Calculated properties

reaction Al(hfac)* → Al* + hfac* on Al/Cu-terminated η2-CuAl(001) (axes b < c < a), hfac: hexafluoroacetylacetonate by rev-vdW-DF2 (remark: the barrier may be too low, as DFT didn't follow the whole path) → Al-O distance in the transition state (breaking bond) 3.64 Å, magnitude of the transition state's imaginary frequency (rigid slab) 41 cm-1, net Bader charge on the adsorbate in the transition state -1.68 e, zero-point correction to the forward barrier -0.04 eV